Calculated properties

* orthorhombic LuRuB2 [Pnma, orthorhombic]: r2SCAN L* 77, CIELAB a* -3, b* value 9, colour coordinate C* (CIELAB) 10
* NbPd2Zn3 [P4/mmm]: r2SCAN L* 80, CIELAB a* 6, b* value 7, colour coordinate C* (CIELAB) 9
* MnGaGe [P4/nmm]: r2SCAN L* 77, CIELAB a* 0.00, b* value -2, colour coordinate C* (CIELAB) 2
* monoclinic Au5Si [Cm, monoclinic]: r2SCAN L* 85, CIELAB a* -2, b* value 7, colour coordinate C* (CIELAB) 8
* Ba2AgZn2 [C2/m]: r2SCAN L* 84, CIELAB a* 0.00, b* value 7, colour coordinate C* (CIELAB) 7
* YScAl [Cmcm]: r2SCAN L* 78, CIELAB a* 0.00, b* value 0.00, colour coordinate C* (CIELAB) 0.00
* tetragonal Sr2MgAg4Ge3 [P-4m2, tetragonal]: r2SCAN L* 78, CIELAB a* 0.00, b* value 14, colour coordinate C* (CIELAB) 14
* tetragonal MnAu6Ge [I4/mmm, tetragonal]: r2SCAN L* 79, CIELAB a* 6, b* value 2, colour coordinate C* (CIELAB) 6
* cubic V2CrCo3Ga2 [Pn-3m, cubic]: r2SCAN L* 83, CIELAB a* -4, b* value -3, colour coordinate C* (CIELAB) 4
* tetragonal YZrGa4 [I-4m2, tetragonal]: r2SCAN L* 75, CIELAB a* 0.00, b* value 2, colour coordinate C* (CIELAB) 2
* hexagonal MgNi2Sn [P6_3/mmc, hexagonal]: r2SCAN L* 78, CIELAB a* -4, b* value 14, colour coordinate C* (CIELAB) 15
* monoclinic Sc3Ta2NbC6 [C2/m, monoclinic]: r2SCAN L* 73, CIELAB a* -1, b* value 4, colour coordinate C* (CIELAB) 5
* tetragonal MgNiPtGa [I-4m2, tetragonal]: r2SCAN L* 78, CIELAB a* 5, b* value 2, colour coordinate C* (CIELAB) 5
* orthorhombic Sc2AuZn3 [Pmm2, orthorhombic]: r2SCAN L* 77, CIELAB a* 4, b* value 7, colour coordinate C* (CIELAB) 8
* orthorhombic SrSc4O6 [Cmcm, orthorhombic]: r2SCAN L* 59, CIELAB a* 23, b* value 63, colour coordinate C* (CIELAB) 67
* monoclinic NaAgF5 [C2/c, monoclinic]: r2SCAN L* 68, CIELAB a* -1, b* value 3, colour coordinate C* (CIELAB) 3
* hexagonal Nb4GaC3 [P6_3/mmc, hexagonal]: r2SCAN L* 81, CIELAB a* 0.00, b* value 2, colour coordinate C* (CIELAB) 2
* tetragonal Sc4Ag3Ga [P4/mmm, tetragonal]: r2SCAN L* 72, CIELAB a* 5, b* value 2, colour coordinate C* (CIELAB) 6
* Hf3Ga3Al [Cmcm]: r2SCAN L* 74, CIELAB a* 2, b* value 4, colour coordinate C* (CIELAB) 4
* tetragonal Sr2AuAl7 [P4mm, tetragonal]: r2SCAN L* 82, CIELAB a* 1, b* value 0.00, colour coordinate C* (CIELAB) 1
* tetragonal Ca2PdAl12 [P4/nbm, tetragonal]: r2SCAN L* 83, CIELAB a* -1, b* value -4, colour coordinate C* (CIELAB) 4
* monoclinic Ag2Sb3S6 [C2/m, monoclinic]: r2SCAN L* 71, CIELAB a* -1, b* value -4, colour coordinate C* (CIELAB) 4
* rhombohedral Nb2InB [R-3m, rhombohedral]: r2SCAN L* 76, CIELAB a* 1, b* value -1, colour coordinate C* (CIELAB) 2
* Nb2Cr3Al [R-3m]: r2SCAN L* 82, CIELAB a* -2, b* value 2, colour coordinate C* (CIELAB) 3
* orthorhombic Cu6GaGe [Pmm2, orthorhombic]: r2SCAN L* 75, CIELAB a* 16, b* value -7, colour coordinate C* (CIELAB) 17
* hexagonal PtAg15 [P-6m2, hexagonal]: r2SCAN L* 91, CIELAB a* 1, b* value 6, colour coordinate C* (CIELAB) 6
* Ti3MnCo2 [P4/mmm]: r2SCAN L* 79, CIELAB a* 0.00, b* value -2, colour coordinate C* (CIELAB) 2
* tetragonal Sc2CrRu5B2 [P4/mbm, tetragonal]: r2SCAN L* 81, CIELAB a* 0.00, b* value 3, colour coordinate C* (CIELAB) 3
* Mo4GaSnC2 [P-6m2]: r2SCAN L* 76, CIELAB a* 9, b* value 3, colour coordinate C* (CIELAB) 10
* tetragonal La2Rh3PdGe4 [P-4m2, tetragonal]: r2SCAN L* 72, CIELAB a* 5, b* value 2, colour coordinate C* (CIELAB) 5
* Ca2Zn6Ge3 [P-62m]: r2SCAN L* 77, CIELAB a* 0.00, b* value -6, colour coordinate C* (CIELAB) 6
* rhombohedral Y2Mg2In [R-3m, rhombohedral]: r2SCAN L* 76, CIELAB a* 2, b* value 7, colour coordinate C* (CIELAB) 7